Computed values

At the r²SCAN+rVV10 level, Cs2YGaI6 [Fm-3m] shows a VB1–VB2 splitting of 0.93 eV.
At the DFT-r2SCAN level, LuSb2O4Cl [P4/mmm] shows a VB1–VB2 splitting of 0.94 eV.
According to DFT-r2SCAN, Cs2SrP4O12 [I-4] has a VB1–VB2 splitting of 0.00 eV.
At the r²SCAN+rVV10 level, Fr2Mg2S3 [C2/m] shows a VB1–VB2 splitting of 0.33 eV.
At the DFT-r2SCAN level, SrCaGe2N4 [I-4] shows a VB1–VB2 splitting of 0.35 eV.
At the r²SCAN+rVV10 level, Ba2HTeF [I-4m2] shows a VB1–VB2 splitting of 0.00 eV.
At the r²SCAN+rVV10 level, C11H10O5 [P21] shows a VB1–VB2 splitting of 0.04 eV.
At the DFT-r2SCAN level, Ba2Sn [Fm-3m] shows a VB1–VB2 splitting of 0.00 eV.
At the DFT-r2SCAN level, wurtzite-stannite Cu2HgGeS4 shows a VB1–VB2 splitting of 0.00 eV.
At the DFT-r2SCAN level, CaGe2F6 [C2/c] shows a VB1–VB2 splitting of 0.38 eV.
At the DFT-r2SCAN level, Ba3Ga2N4 [Pnna] shows a VB1–VB2 splitting of 0.00 eV.
According to r²SCAN+rVV10, C8H7ClO2S [P21/c] has a VB1–VB2 splitting of 0.00 eV.
According to r²SCAN+rVV10, Li3AtBr2 [Cc] has a VB1–VB2 splitting of 0.21 eV.
At the DFT-r2SCAN level, Ca2InTaO6 [P21/c] shows a VB1–VB2 splitting of 0.00 eV.
According to r²SCAN+rVV10, C10H13NO5 [P-1] has a VB1–VB2 splitting of 0.19 eV.
At the r²SCAN+rVV10 level, LiPaSnS4 [Imma] shows a VB1–VB2 splitting of 0.06 eV.
According to DFT-r2SCAN, SrCa(O2)2 [C2] has a VB1–VB2 splitting of 0.29 eV.
According to r²SCAN+rVV10, BaCaIn2Cl6 [R3] has a VB1–VB2 splitting of 0.18 eV.
According to r²SCAN+rVV10, CsTlTe2 [I4/mcm] has a VB1–VB2 splitting of 0.00 eV.
According to DFT-r2SCAN, Rb2BaNb2O7 [C2/m] has a VB1–VB2 splitting of 0.00 eV.
At the r²SCAN+rVV10 level, C17H13F3O2S [P-1] shows a VB1–VB2 splitting of 0.00 eV.
At the r²SCAN+rVV10 level, Ba2GeS4 [P21/m] shows a VB1–VB2 splitting of 0.10 eV.
According to DFT-r2SCAN, HfPtSi [F-43m] has a VB1–VB2 splitting of 0.00 eV.
According to r²SCAN+rVV10, C6H6NO8PrS [P-1] has a VB1–VB2 splitting of 0.07 eV.